First-principles data

monoclinic Zr2WTiTe8 (zirconium tungsten titanium telluride) (space group #12), 2D slab, layer count 1 / MS-B86bl / density of states within about 0.2 eV of the Fermi level: 0.630 states/eV per atom
(10-11) rhombohedral Nb-Mn compound Nb6Mn7 surface (space group #166), thickness t = 8.2 Å / BEEF-vdW / work function: 4.2 eV
K2AlH5 (space group P4/mmm), Si substituting for Al, 1 in 4 / LDA / theoretical widest gap near the Fermi level: 1.545 eV / theoretical gap between filled and empty levels: 0.000 eV
PbZnTe2 (space group R3m) / MACE-MPA-0+D3(BJ) (machine-learned potential) / lowest optical phonon at the zone centre (negative if imaginary): 26.01 cm⁻¹
HfNb2VC4 (space group I4/mmm) / TASK / density of states within about 0.4 eV of the Fermi level: 0.382 states/eV per atom
tetragonal Nb2WSi2 (niobium tungsten silicide) (space group #127) / HSE12s / density of states within about 0.2 eV of the Fermi level: 0.434 states/eV per atom
tetragonal Y4NbN5 (yttrium niobium nitride) (space group #79), (110) face, thickness t = 5.3 Å / r2SCAN / work function: 2.5 eV
cubic monocalcium silicate perovskite, Ca-site Ba (Ba_Ca), substituted fraction x = 1/8 / r2SCAN+D3(BJ) / theoretical widest gap near the Fermi level: 4.662 eV / theoretical gap between filled and empty levels: 4.662 eV
(110) monoclinic Ir3Se2Te4 surface (space group #12), thickness t = 15.4 Å / N12 / density of states within about 0.2 eV of the Fermi level: 0.366 states/eV per atom
delafossite copper(I) gallium oxide / PBEsol / energy of formation: -1.4 eV/atom
trigonal Cs2RhF6 (cesium rhodium fluoride) (space group #164) / r2SCAN (remark: doubtful: the run may have ended in a false, metastable or unconverged electronic or spin state) / energy of formation: -2.5 eV/atom
orthorhombic ordered MgTe0.75S0.25 (space group #38) / PET-MAD-S 1.6+D3(BJ) (machine-learned potential) / highest zone-centre vibration of the computed cell: 325.4 cm⁻¹